VASP (PBEsol with hybrid band edges) run on SnS, doped with 10^19.46 cm⁻³ K and 10^19.4 cm⁻³ Pb, grown at 350 °C with anion share 1 finished: log10 of the holes per cm³ = 19.46, acceptor level = 0.00140 eV, log10 of the compensating charge per cm³ = 13.12, log10 of the solubility per cm³ = 18.98, supersaturation = 0.123 eV
VASP (PBEsol with hybrid band edges) run on diamond (C), doped with 10^19.7 cm⁻³ B, grown at 1700 °C finished: log10 of the holes per cm³ = 17.65, acceptor level = 0.382 eV, supersaturation = -0.0437 eV
VASP (PBEsol with hybrid band edges) run on crystal of GaP with zinc doping of 10^16.8 per cm³, thermally annealed at 500 °C following 850 °C growth at anion share 0 under hydrogen at 10^−2 bar finished: log10 of the holes per cm³ = 16.78, log10 of the compensating charge per cm³ = 12.1, log10 of the solubility per cm³ = 18.55, supersaturation = -0.755 eV
Our DFT code (r2SCAN) run on GaSe, doped with 10^17 cm⁻³ Cd, grown at 700 °C with anion share 1 finished: log10 of the holes per cm³ = 16.74, log10 of the compensating charge per cm³ = 12.36, log10 of the solubility per cm³ = 17.27, supersaturation = -0.0877 eV
Our DFT code (r2SCAN) run on 10^18.85 cm⁻³ Be-doped GaAs from growth at 1000 °C and anion share 0.15 finished: log10 of the holes per cm³ = 18.85, log10 of the solubility per cm³ = 20.29, supersaturation = -0.749 eV
VASP (PBEsol with hybrid band edges) run on crystal of WSe2 with niobium doping of 10^17.1 per cm³, thermally annealed at 425 °C following 600 °C growth at anion share 0.3 under hydrogen at 10^−3.5 bar finished: log10 of the holes per cm³ = 16.77, acceptor level = 0.139 eV, log10 of the solubility per cm³ = 20.35, supersaturation = -1.13 eV
HSE06 defect energies with mass action run on 10^20.7 cm⁻³ Ta-doped WS2 from growth at 900 °C and anion share 0.8 finished: log10 of the holes per cm³ = 20.70, supersaturation = 0.0647 eV
VASP (PBEsol with hybrid band edges) run on 10^18.45 cm⁻³ Zn-doped GaAs from growth at 900 °C and anion share 0.4 finished: log10 of the holes per cm³ = 18.45, log10 of the compensating charge per cm³ = 14.63, supersaturation = -0.709 eV
VASP (PBEsol with hybrid band edges) run on crystal of CuI grown under hydrogen at 10^0 bar, anion share 0.4 and a temperature of 350 °C, with sodium doping of 10^15.5 per cm³ (remark: hydrogen from H2 or its compound with the anion, whichever gives it the lower chemical potential) finished: log10 of the holes per cm³ = 18.59, acceptor level = 0.150 eV, log10 of the solubility per cm³ = 17.27, supersaturation = -0.219 eV
Our DFT code (r2SCAN) run on ZnTe, doped with 10^18.15 cm⁻³ P, grown at 485 °C with anion share 0.42 finished: log10 of the holes per cm³ = 18.01, acceptor level = 0.0447 eV, supersaturation = -0.368 eV
VASP (PBEsol with hybrid band edges) run on AlAs with 40% GaAs, doped with 10^18.43 cm⁻³ Be, grown at 900 °C with anion share 0.8 finished: log10 of the holes per cm³ = 18.21, supersaturation = -0.596 eV
VASP (PBEsol) run on CuGaSe2:Li (N_Li = 10^18.8 cm⁻³, T_growth = 650 °C, anion share = 1, Cu share = 0.75) finished: log10 of the holes per cm³ = 20.94, log10 of the compensating charge per cm³ = 19.49, supersaturation = -0.573 eV
VASP (PBEsol) run on crystal of SnO grown under hydrogen at 10^−3 bar, anion share 1 and a temperature of 700 °C, with sodium doping of 10^19.8 per cm³ (remark: hydrogen from H2 or its compound with the anion, whichever gives it the lower chemical potential) finished: log10 of the holes per cm³ = 19.87, acceptor level = 0.0606 eV, supersaturation = 0.0675 eV
HSE (33% exact exchange) defect energies in mass action run on 10^18.85 cm⁻³ Na-doped SnSe from growth at 300 °C and anion share 1 finished: log10 of the holes per cm³ = 18.85, log10 of the compensating charge per cm³ = 13.42, supersaturation = 0.0206 eV
Our DFT code (r2SCAN) run on 10^19.6 cm⁻³ Nb-doped MoS2 from growth at 600 °C and anion share 0 finished: log10 of the holes per cm³ = 19.21, acceptor level = 0.0980 eV, log10 of the solubility per cm³ = 19.63, supersaturation = -0.0159 eV
Our DFT code (r2SCAN) run on crystal of GaSb with zinc doping of 10^20.1 per cm³, thermally annealed at 400 °C following 400 °C growth at anion share 0.8 under hydrogen at 10^−1 bar finished: log10 of the holes per cm³ = 20.10, acceptor level = 0.0106 eV, log10 of the compensating charge per cm³ = 12.53, log10 of the solubility per cm³ = 20.63, supersaturation = -0.340 eV